DFT results

Pd25Ge9 (P-3), Sb substituting for Ge (8-fold site), 1 in 9 | HSE06 hybrid DFT | density of states within about 0.4 eV of the Fermi level 0.315 states/eV per atom
NbMo₃Ir₆Co₆ (Imm2) | r2SCAN meta-GGA | volume 13.4 Å³/atom
BaPtZn₃ (Cmc2₁), (010) face, t_film = 6.0 Å | HSE06 hybrid DFT | calculated band gap 0.00 eV
Ti₃VAl₂C₂ (P3̄m1), B_C defect (site 2 of 3), 25% B-doped | BEEF-vdW | density of states within about 0.4 eV of the Fermi level 0.479 states/eV per atom
Y₄SiSe₃ (I4/mmm), (100) face, t_film = 11.4 Å | HSE06 hybrid DFT | density of states within about 0.2 eV of the Fermi level 0.273 states/eV per atom
Rb2PtTe2 (Immm) | r2SCAN meta-GGA | volume 35.4 Å³/atom
potassium niobate (Amm2), Cs_K defect, 1/6 substitution | AM05 | calculated widest gap near the Fermi level 2.113 eV | calculated gap between filled and empty levels 2.113 eV
Au₇Ag₅ (C2/m), Zn_Ag defect (next to 5 Ag and 7 Au), 1/15 substitution | r2SCAN meta-GGA (remark: doubtful) | density of states within about 0.4 eV of the Fermi level 0.232 states/eV per atom